LDA run on monoclinic Al3GaP2Sb2 (space group C2, monoclinic) (remark: doubtful: it includes the strain energy of another functional's geometry) finished: enthalpy of mixing ΔH_mix from the I-42d end members Al2PSb and Ga2PSb = 3.030 meV per atom
MS2 run on AlGaPSb (space group Cc) (remark: doubtful: it includes the strain energy of another functional's geometry) finished: enthalpy of mixing ΔH_mix from the I-42d end members Al2PSb and Ga2PSb = 2.196 meV per atom